Simulation summary

[GGA-PBE] Mo₂SSe₃ [P3m1, no. 156] (remark: doubtful: it includes the strain energy of another functional's geometry): ΔEf = -0.68 eV/atom